compound; space group; theory; real permittivity ε′ at 633 nm; imaginary dielectric function ε_2(633 nm)
Sc₃AlGe₂; Immm; r2SCAN; 3.2; 16
CaHfZn₁₇; R3m; r2SCAN; -2.8; 28